{"compound": "a-SiO2 surface at a coverage of 4.1 OH/nm²", "system": "band of the antisymmetric Si-O stretch of O bonded to two Si (one mode per cell) at the reacting site after the step O-H* + Si(nPr)(OMe)3 → O-Si(nPr)(OMe)2* + MeOH, 1.5 nm² cell", "method": "rev-vdW-DF2", "remark": "one small patch, and a learned potential made the glass; the product may have lower forms", "mean length of the stretching bonds [Å]": 1.624}